According to PBEsol, a neutral Ti-on-Ir antisite defect (Ti(Ir)) in IrMoTiZr (F-43m, no. 216) (supercell size: 32 atoms, reference: pure elements) has a formation enthalpy of 1.7 eV.
According to optPBE-vdW, a neutral Se interstitial (Se(i)) in Cr2MnSe4 (P-1, no. 2) (cell size N_atoms = 28) has a calculated energy gap between occupied and unoccupied states of 0.000 eV.
At the HSE06 level, the (110) facet of AlIr2W (P4/mmm, no. 123) (10.0 Å thick) (remark: doubtful: it includes the strain energy of another functional's geometry) shows a specific surface energy of 3.3 J m-2.
At the r2SCAN level, a film with its surfaces parallel to the (001) planes of CaRhSn2 (~15 Å thick, outermost Sn replaced by Pb) shows an E_vac − E_F of 3.8 eV.
According to r2SCAN, CoPTa4 (P4/mcc, no. 124) has a lattice parameter a of 6.111 angstrom and a lattice constant c of 4.963 angstrom.
At the r2SCAN level, ILiO3 (P3, no. 143) shows a lattice parameter a of 5.457 angstrom and a lattice constant c of 5.103 angstrom.
At the r2SCAN level, the neutral Y vacancy (V(Y)) in CuIrMg3Y3Zn (P3, no. 143) (cell size N_atoms = 27) shows an average DOS within approximately ±0.4 eV of the Fermi level of 0.705 states/eV per atom.
According to HSE06, the (100) facet of LiNaO2Zn (C2/m, no. 12) (21.1 Å thick) has a specific surface energy of 0.5 J m-2.
According to PBEsol, Cr-site W (W(Cr)) in Au2CrPd3 (C2/m, no. 12) (1 out of 6) (remark: not the ground state; doubtful) has a substitution energy E_sub of -0.2 eV.
At the HSE06 level, the neutral O vacancy (V(O)) (3-fold site) in KLa2O6Ta (R3, no. 146) (cell size N_atoms = 30) (remark: doubtful: the cells may differ in a second way, such as a distortion that only some of them made, so their differences needn't come from the stated change) shows a calculated largest gap near E_F of 3.440 eV and a calculated energy gap between occupied and unoccupied states of 0.953 eV.
At the r2SCAN level, Fe-site Mn (Mn(Fe)) (site 3 of 4) in Fe13Si3 (Pm-3m, no. 221) (1 out of 26) shows an average DOS within approximately ±0.4 eV of the Fermi level of 0.709 states/eV per atom, a spin polarisation near the Fermi level of -43.40 %, a net spin magnetic moment per cell of 62.91 μB and a maximum local spin moment of 2.819 μB.
According to r2SCAN, Ga3Pd2 (C2/m, no. 12) has a volume of 16 Å^3/atom.
At the r2SCAN level, the (10-11) facet of AuNi2Sb2Sn2 (R-3m, no. 166) (3.7 Å thick) shows an average DOS within approximately ±0.2 eV of the Fermi level of 0.486 states/eV per atom.
According to PET-OMAD-S (machine-learned potential), Ag2CuInSe4 (I-42m, no. 121) (remark: without LO-TO splitting) has a highest optical phonon frequency at Γ of 233 cm^-1.
At the PBEsol+D3(BJ) level, Zn-site In (In(Zn)) (site 1 of 3) in Mg2Se2Te3Zn3 (Cm, no. 8) (1 out of 9) (remark: doubtful: the moment doesn't fit the electron count, so bands are partly filled on this k-mesh) shows a net spin magnetic moment per cell of 0.877 μB and a maximum local spin moment of 0.172 μB.
According to r2SCAN, the neutral Pt vacancy (V(Pt)) (site 1 of 3) in Pt3Sr (R-3m, no. 166) (cell size N_atoms = 36) has an average DOS within approximately ±0.4 eV of the Fermi level of 0.565 states/eV per atom.